Simulation summary

| Compound | Case | Theory | Remark | Nuclear quadrupole interaction constant C_Q(¹¹⁵In) [MHz] |
|---|---|---|---|---|
| amorphous InGaZnO4 (a-InGaZnO4) | In atom (bonded to 5 O and 1 H; to 6 O without the defect; 1.90 Å from the defect) at interstitial H (charge -1; as H on metal; nearest metals In at 1.9 Å, In at 1.9 Å, Ga at 2.8 Å, Ga at 2.8 Å and Zn at 3.2 Å) | HSE06 on r2SCAN geometries | such values missed their lab check, which had only other elements; a learned potential made the glass; usually not the lowest form at this charge; includes a lasting rearrangement of the glass | -80 |